{"compound": "SiGe", "space_group": "Amm2, orthorhombic", "method": "PET-MAD-S 1.6 (machine-learned potential)", "lowest q = 0 optical phonon frequency ν_opt (minus sign if imaginary) [cm-1]": 77.48}
{"compound": "HfTiSi₂", "space_group": "Pmc2₁, orthorhombic", "system": "uniaxial strain ∥ [100]: +1.2%", "method": "PBEsol", "density of states within about 0.2 eV of the Fermi energy [states/eV per atom]": 0.265, "strain energy [meV atom⁻¹]": 1.245, "σ_uniaxial (tensile > 0) [GPa]": 2.407}
{"compound": "Li₂BaI₄", "space_group": "P4̄2m, tetragonal", "method": "HSE06", "theoretical E_gap [eV]": 4.68}
{"compound": "hexagonal-diamond Ge", "space_group": "P63/mmc", "system": "+1.5% biaxial strain in the (0001) plane", "method": "PBE", "strain energy [meV atom⁻¹]": 4.399, "mean biaxial stress (tension positive) [GPa]": 2.027}